| Formula | System | Method | Remark | pre-modification mean ICOHP of the back bonds to Ti that survive, at surface O that becomes bonded to 1 added H [eV] | Mean ICOHP of the intact O–Ti back bonds after modification, for surface O bonded to 1 added H [eV] |
|---|---|---|---|---|---|
| HF-adsorbed fluorinated rutile TiO$_2$(110) (rearranged, terminal + bridging F, 7.0 HF/nm²) | cell area 1.15 nm² | r²SCAN+rVV10 | a rebuilt layer, which a real surface needn't reach; from a provisional projection; sensitive to the slab's thickness | -5.10 | -3.62 |